r2SCAN ΔSCF on r2SCAN+rVV10 geometries predicts that a W atom (in Cl4W; bonded to 4 Cl, and to 4 Cu of the surface) of the adsorbed product of the step WCl5 → WCl4* + Cl* on clean (111) surface of copper (coverage 1.14 per nm²) (remark: not checked against measurements; may be in another magnetic state; the product may have lower forms; less sure for a transition metal in a compound) has a shift in W 4f7/2 core ionisation energy (binding energy plus adsorbate-free surface work function) relative to tungsten attached to 6 F in WF6 gas of -9.63 eV, an initial-state W 4f7/2 binding energy shift (vs. W bound to 6 F in gaseous WF6, work function of the adsorbate-free surface added) of -4.25 eV and a final-state (FS) term of the W 4f7/2 CLS (ref. W bound to 6 F in WF6 gas, adsorbate-free surface WF added) of -5.38 eV.